Calculated properties

| Crystal | Symmetry | System | observed | Functional | Remark | EA [eV] |
|---|---|---|---|---|---|---|
| ZnSnSSe | - | Cd_Zn in a sheet, on 1 of 9 sublattice sites | - | HSE12s | doubtful | 3.8 |
| SnSr2 | - | (001)-oriented film, ~10 Å thick, outermost Sr replaced by Ba | - | HSE06 hybrid DFT | - | 1.9 |
| ZnPSeS2 | - | Se_S⁰ in a sheet, 30-atom supercell | - | HISS | - | 3.3 |
| monoclinic VLiSi2O6 | No. 15 | (001) surface, film thickness 4.9 Å | - | DFT (PBEsol) | - | 4.7 |
| Ni2P2O7 | C2/m | (110) surface, 5.0 Å film | - | HSE06 hybrid DFT | not the ground state | 4.1 |
| ZrP2O6F2 | - | 2D slab | - | WC | - | 3.6 |
| triclinic LaSeO3F | No. 2 | (100) surface, film thickness 9.2 Å | - | TM | - | 2.5 |
| AcFI2 | - | 2D slab | - | TASK | - | 2.2 |
| orthorhombic Cd3Mg2Te5 | No. 44 | (100) surface, film thickness 6.9 Å | - | DFT (PBEsol) | - | 3.6 |
| In2PBi | I-42d | (110) surface, 8.9 Å film | - | DFT-LDA | - | 4.1 |
| trigonal VMnRbCl6 | No. 149 | (11-20) surface, film thickness 6.3 Å | - | DFT (PBEsol) | - | 5.0 |
| Mg2Si3O8 | C2/m | (110) surface, 9.4 Å film | - | HISS | - | 2.1 |
| orthorhombic GeS2 | No. 43 | (100) surface, film thickness 11.9 Å | - | HSE06 hybrid DFT | doubtful: the cells may differ in a second way, such as a distortion that only some of them made, so their differences needn't come from the stated change | 4.1 |
| GeO | - | 2D slab | - | WC | - | 3.0 |
| orthorhombic Ag2S | No. 19 | (100) surface, film thickness 8.8 Å | Ag2S (P21/c): electron affinity = 3.66 eV | HSE06 hybrid DFT | - | 3.8 |
| monoclinic ScSr2SbO6 | - | (010) surface, film thickness 11.4 Å | - | HSE06 hybrid DFT | - | 3.0 |
| As2Te3 | - | 2D slab | - | HSE06 hybrid DFT | - | 4.1 |
| tetragonal Ga2In3As2Sb3 | No. 119 | (100) surface, film thickness 4.4 Å | - | r2SCAN meta-GGA | - | 4.2 |
| rhombohedral ZnCd2MgS4 | No. 160 | (11-20) surface, film thickness 10.0 Å | - | WC | - | 3.8 |
| tetragonal SnCd2GeAs4 | No. 121 | (100) surface, film thickness 14.7 Å | - | HSE06 hybrid DFT | - | 4.8 |
| monoclinic AlGa3N2As2 | No. 8 | (010) surface, film thickness 5.3 Å | - | HSE06 hybrid DFT | - | 4.0 |
| trigonal HgMgTe2 | No. 156 | (11-20) surface, film thickness 4.6 Å | - | SCAN | - | 3.4 |
| trigonal BiGaCsH | No. 156 | (11-20) surface, film thickness 9.1 Å | - | HSE06 hybrid DFT | - | 2.3 |
| monoclinic Zn2HgSe3 | No. 9 | (010) surface, film thickness 6.2 Å | - | r2SCAN meta-GGA | - | 4.0 |
| orthorhombic Sr2SiO4 | No. 70 | (010) surface, film thickness 5.1 Å | - | r2SCAN meta-GGA | - | 2.0 |
| cubic CaF2 | No. 225 | (311) surface, film thickness 6.5 Å | - | HSEsol | - | 1.5 |
| monoclinic Sb2Se3 | No. 14 | 2D slab, 2-layer slab | Sb2Se3 (Pnma): electron affinity = 4.15 eV | r2SCAN+D3(BJ) | - | 4.0 |
| tetragonal Hg2SeTe | No. 122 | (110) surface, film thickness 4.5 Å | - | DFT-LDA | - | 4.3 |
| La2Se3 | R-3c | (0001) surface, 13.0 Å film | - | MS0 | - | 4.4 |
| Ca2MgS3 | Immm | (001) surface, 11.6 Å film | - | HISS | - | 1.5 |
| monoclinic Al3InAs3Sb | No. 8 | (010) surface, film thickness 4.2 Å | - | HISS | - | 3.5 |
| tetragonal CrBa2O3F | No. 129 | (100) surface, film thickness 5.9 Å | - | HSE06 hybrid DFT | - | 1.3 |